First-principles data

| Crystal | Symmetry | Case | Theory | Result |
|---|---|---|---|---|
| cesium rubidium palladium carbide (CsRbPdC2) | P3m1 | - | r2SCAN+rVV10 | electron effective mass 0.53 m_e |
| Co-Ru-Ni-Al compound Co2RuNi2Al5 | P4mm | -4.5% uniaxial strain along [001], other dimensions held | N12 | density of states within about 0.2 eV of the Fermi energy 0.416 states/eV per atom; spin polarization ratio near the Fermi energy 1.49 %; maximum local spin moment 0.246 Bohr magnetons; strain energy per atom 26.98 meV per atom; uniaxial tensile stress (negative in compression) -17.86 GPa |
| Zn6Mg2Cs2As3P3 | Fmm2 | Fmm2 order with 57% unlike pairs | PET-OMat-S (machine-learned potential) | formation energy from the elements -0.4 eV per atom |
| Ni7Sn | P-6m2 | -1.2% biaxial strain in the (0001) plane | SCAN+rVV10 | net spin moment 0.5 μB/atom |